transition-state theory on rev-vdW-DF2//r2SCAN+rVV10 predicts that the reaction Ru(PhEt)(Et-chd) → Ru(PhEt)* + Et-chd (Ru(PhEt)(Et-chd) = (1-ethyl-1,4-cyclohexadiene)(ethylbenzene)ruthenium) on amorphous SiO2 with 4.1 Si-CH3 groups/nm² (supercell area 1.45 nm², p_gas = 10 Pa) (remark: this method missed its lab check on sticking probabilities; a lower path may exist; an upper limit; from a constrained structure, not a true saddle; may include the release of crowding strain; one patch of a glass that a learned potential made; the slab may have a lower form; with estimated vibrations) has a log10 of the net rate per site in s⁻¹ at 150 °C, ignoring competing reactions of -32.5, a log10 of the net rate per site in s⁻¹ at 250 °C, ignoring competing reactions of -27.0, a log10 of the net rate per site in s⁻¹ at 350 °C, ignoring competing reactions of -23.3 and a log10 of the net rate per site in s⁻¹ at 450 °C, ignoring competing reactions of -20.6.
transition-state theory on r2SCAN+rVV10 gives the reaction Ru(EtCp)2 → C14H17Ru* + H* (by C-H scission, with the H going to the surface's O; Ru(EtCp)2 = bis(ethylcyclopentadienyl)ruthenium) at a full inhibitor layer of butanethiol (bound by BuSH → C4H9S* + ½ H2; 5.7 per nm²), less one molecule per cell, on Ru(0001), with a quarter layer of O in hcp hollows (2×2) (1.76 nm² cell, gas at 10 Pa) (remark: not checked against measurements; from a constrained structure, not a true saddle; the inhibitors move aside, over an unknown barrier; the reference layer relaxed to a lower form; with estimated vibrations) a log10 of the forward prefactor in s⁻¹ at 250 °C, with the adsorbed state as the initial state of 13.5 and a base-10 logarithm of the unimolecular rate constant from the adsorbed state in s⁻¹ at 250 °C of -19.3.
transition-state theory on HSE06-D3(BJ)//r2SCAN+rVV10 predicts that the reaction C6H4N3* + H* → benzotriazole at a full inhibitor layer of benzotriazole (bound by benzotriazole + OH* → C6H4N3* + H2O; 4.2 per nm²) on amorphous HfO2 surface bearing 6.7 OH groups per nm² (1.19 nm² supercell) (remark: r2SCAN+rVV10 missed its lab check on layers' densities and losses; one patch of a glass that a learned potential made) has an Arrhenius E_a,fwd at 250 °C of 0.29 eV, a log10 of the first-order rate constant of the forward reaction in s⁻¹ at 250 °C of 9.6, a log10 of the backward rate constant (s⁻¹) at 250 °C of 11.8, an activation energy from the local Arrhenius slope for gaseous product desorption at 250 °C of 0.96 eV and a lg(k_des/s⁻¹) for gaseous product desorption, T = 250 °C of 8.1.
transition-state theory on optB88-vdW//r2SCAN+rVV10 gives the reaction [C6H6N]* + Mo(MeCp)(CO)2(NO) → [C6H6N]Mo(MeCp)(CO)(NO)* + CO (Mo(MeCp)(CO)2(NO) = dicarbonyl(methylcyclopentadienyl)(nitrosyl)molybdenum) at a full inhibitor layer of aniline (bound by aniline → C6H6N* + ½ H2; 4.5 per nm²), less one molecule per cell, on bare TiN(100) (1.78 nm² cell, gas at 10 Pa) (remark: not checked against measurements; from a constrained structure, not a true saddle; its electronic state is in doubt; with estimated vibrations) a log10 of the net rate per site in s⁻¹ at 150 °C, ignoring competing reactions of -12.2, a log10 of the net rate per site in s⁻¹ at 250 °C, ignoring competing reactions of -10.5 and a log10 of the net rate per site in s⁻¹ at 350 °C, ignoring competing reactions of -9.4.
transition-state theory on optB88-vdW//r2SCAN+rVV10 predicts that the reaction Hf(NMe2)4 → C8H23HfN4* + H* (by C-H scission; Hf(NMe2)4 = tetrakis(dimethylamido)hafnium) at a full inhibitor layer of hexanethiol (bound by HexSH → C6H13S* + ½ H2; 6.1 per nm²) on clean W(110) surface (supercell area 1.48 nm², p_gas = 10 Pa) (remark: not checked against measurements; from a constrained structure, not a true saddle; the inhibitors move aside, over an unknown barrier; with estimated vibrations) has a base-10 logarithm of the unimolecular rate constant from the adsorbed state in s⁻¹ at 250 °C of -99.3.
transition-state theory on r2SCAN+rVV10 gives the reaction MoCl5 → MoCl4* + Cl* at a full inhibitor layer of acetic acid (bound by AcOH → C2H3O2* + ½ H2; 6.7 per nm²), less one molecule per cell, on clean Cu(111) surface (supercell area 1.48 nm², p_gas = 10 Pa) (remark: not checked against measurements; from a constrained structure, not a true saddle; the adsorbed precursor is ionized, so this holds only at about one per cell; the inhibitors move aside, over an unknown barrier; the top may be a constrained point on the way into the layer; with estimated vibrations) an Arrhenius activation energy of the surface reaction starting from the adsorbed state at 400 °C of 0.14 eV and a log10 of the forward prefactor in s⁻¹ at 400 °C, with the adsorbed state as the initial state of 12.7.